Computed values

free-standing (101) slab of tetragonal (P42/nmc) HfO2 with 6 cation layers, a × b × c = 3.6 × 3.6 × 5.2 Å for indexing, 2 H2O on each face, 2 Al_Hf and 1 V_O in a 45 Å² surface cell, dopants in the central cation layers by PBEsol on r2SCAN+rVV10 geometries (remark: not checked against measurements; sensitive to the arrangement of H; its sign can depend on which middle layer the dopants took) => change with doping in E_vac(high) − E_vac(low), with high and low denoting the faces as ranked before doping -0.88 eV